DFT results

Task: estimate the HSE06 hybrid DFT result for the (11-20) surface of Y4SnC2Bi (P-6m2) (7.2 Å film).
Answer: density of states within about 0.2 eV of the Fermi level 0.260 states/eV per atom

Task: estimate the DFT (PBEsol) result for tetragonal Ca4PtAu (P4/mmm).
Answer: volume 28.6 Å³/atom

Q: What does r²SCAN+D3(BJ) give for an ultrathin sheet of trigonal Y2GeCl2 (P-3m1) (1-layer-thick film)?
A: The cleavage energy is 0.23 J/m2.

Q: What does r²SCAN+rVV10 give for the orthorhombic MnVSb2O8 (010) surface (Cmmm) (9.8 Å thick film)?
A: The work function is 5.68 eV.

Task: estimate the HSE12s result for the orthorhombic ScRhSi3 (100) surface (Cmmm) (7.8 Å thick film).
Answer: density of states within about 0.2 eV of the Fermi level 0.358 states/eV per atom

Task: estimate the HSE06 hybrid DFT result for Lu substituting for Pb (site 2 of 2) in Pb3O4 (Pbam) (1 in 12).
Answer: calculated widest gap near the Fermi level 1.282 eV and calculated gap between filled and empty levels 0.000 eV
In experiments on Pb3O4 (P42/mbc), the band gap is 2.1 eV (n-type).

Task: estimate the HSE06 hybrid DFT result for tetragonal BaIrNiSi2 (I-4m2).
Answer: density of states within about 0.2 eV of the Fermi level 0.394 states/eV per atom

Task: estimate the DFT (PBEsol) result for a (100) film of YNi2Zn4 (about 10 Å thick (on the ordered crystal's own axes), with Hg for the outermost Zn).
Answer: calculated band gap 0.00 eV

Task: estimate the r2SCAN meta-GGA result for neutral N(i) in tetragonal LaPd4P2 (P4_2/mnm) (pure-element reservoirs, 28-atom supercell).
Answer: formation energy 0.30 eV

Task: estimate the DFT (PBEsol) result for the tetragonal Fe2CuAl3 (110) surface (P4/mmm) (6.1 Å thick film).
Answer: mean distance to the nearest neighbour 2.459 Å, distance between the film's outermost nuclei 4.352 Å and shortest distance between two atoms 2.400 Å

Task: estimate the vdW-DF-cx result for a neutral V-on-W antisite in W2VSnS8 (Imm2) (24-atom cell).
Answer: density of states within about 0.4 eV of the Fermi level 0.369 states/eV per atom, spin polarisation near the Fermi level 17.17 %, net spin moment of the cell 2.123 μB and largest spin moment on one atom 1.085 μB

Q: What does HSEsol give for neutral V(C) in trigonal Zr3AlCN (P-3m1) (36-atom supercell)?
A: The density of states within about 0.4 eV of the Fermi level is 0.355 states/eV per atom.

Task: estimate the N12 result for the hexagonal Hf4AuGeN2 (11-20) surface (P-6m2) (8.0 Å thick film).
Answer: density of states within about 0.2 eV of the Fermi level 0.538 states/eV per atom

Q: What does DFT (PBEsol) give for rhombohedral K3Na3AsP2H3 (R3)?
A: The calculated band gap is 0.97 eV.

Task: estimate the rev-vdW-DF2 result for monoclinic ordered Hf0.5Ti0.5S1.5Se0.5 (Pm).
Answer: density of states within about 0.4 eV of the Fermi level 0.193 states/eV per atom

Q: What does DFT (PBEsol) give for neutral V(Si) (site 4 of 4) in monoclinic TiSi4C5 (Cm) (pure-element reservoirs, 30-atom supercell) (remark: doubtful)?
A: The formation energy is 7.96 eV.

Q: What does r2SCAN meta-GGA give for Er substituting for V in Ba3V2O8 (R-3m) (1 in 8) (remark: doubtful: it includes the strain energy of another functional's geometry)?
A: The substitution energy is 4.60 eV.

Task: estimate the r2SCAN meta-GGA result for neutral Ti(In) in cubic Ti3In (Pm-3n) (32-atom simulation cell, In-rich chemical potentials).
Answer: formation energy 1.24 eV

Q: What does DFT (PBEsol) give for Ni2PdSn4 (P1)?
A: The volume is 18.4 Å³/atom.

Task: estimate the MS0 result for triclinic In2SiS3 (P-1) (remark: doubtful: it includes the strain energy of another functional's geometry).
Answer: formation energy -0.45 eV/atom

Q: What does HSE06 hybrid DFT give for trigonal KLiRhF6 (P312) (remark: doubtful: the run may have ended in a false, metastable or unconverged electronic or spin state)?
A: The calculated band gap is 0.00 eV.

Task: estimate the r2SCAN meta-GGA result for the tetragonal V2Pd (100) surface (P4/nmm) (7.4 Å thick film) (remark: doubtful).
Answer: magnetic moment 0.51 μB/atom

Q: What does r2SCAN meta-GGA give for orthorhombic Cu3NiTe2Se2 (Cmm2)?
A: The density of states within about 0.4 eV of the Fermi level is 0.724 states/eV per atom, the shear modulus (Hill average) is 12.76 GPa, the Young's modulus (Hill average) is 33.72 GPa, the energy of mixing from Cu3NiTe4 and Cu3NiSe4 in the P-43m structure is -7.780 meV/atom and the longitudinal speed of sound in a polycrystal is 2.793 km/s.

Task: estimate the DFT (PBEsol) result for Fe substituting for Ru in RuCuAl (F-43m) (1 in 8).
Answer: lattice constant a 5.603 Å, mean distance from the doped site to its 4 nearest neighbours 2.327 Å and change in volume per atom -0.304 %